We ran PBEsol on a (100) film of Ta2Al3 (about 9 Å thick, with Ge for the outermost Al) and found that its near-Fermi-level density of states (DOS, window half-width ≈ 0.2 eV) is 0.471 states/eV per atom.

We ran PBEsol on the (100) face of tetragonal Au2Zn2In in #127 (3.9 Å thick layer) and found that its electron work function is 4.39 eV.

We ran HSE06 on the (100) face of tetragonal RbCaCl3 in #140 (11.0 Å thick layer) and found that its calculated smallest direct gap is 6.088 eV.

When Al substituting for Sn in SrSnF6 in R-3 (1 in 4) is calculated with HSE06, the calculated widest band gap in the vicinity of the Fermi level is 6.447 eV, the calculated energy gap between occupied and unoccupied states is 1.044 eV, the net spin magnetic moment per cell is 1 μ_B and the largest atomic spin magnetic moment is 0.160 μ_B.

When monoclinic Sr2SnTe3 in #15 is calculated with SOGGA (remark: doubtful: it includes the strain energy of another functional's geometry), the E_form is -1.16 eV per atom.

We ran PBEsol on cubic RhZnSn in #216 and found that its elastic tensor component C44 is 28.09 GPa, its Voigt-Reuss-Hill Poisson ratio ν_VRH is 0.406, its longitudinal wave velocity of the polycrystalline aggregate is 4.260 km s⁻¹, its transverse sound velocity vt of the polycrystalline aggregate is 1.696 km s⁻¹ and its Debye temperature ΘD from the average sound velocity is 216.4 K.

When Sn substituting for Ge (site 2 of 2) in La5Ge2Te in Fmmm (1 in 8) is calculated with HSE06, the near-Fermi-level density of states (DOS, window half-width ≈ 0.4 eV) is 0.935 states/eV per atom.

We ran rev-vdW-DF2 on a Pb(Ag) center in tetragonal Y4Ag in #87 (1 out of 5) (remark: doubtful: it includes the strain energy of another functional's geometry) and found that its substitutional energy is -0.28 eV.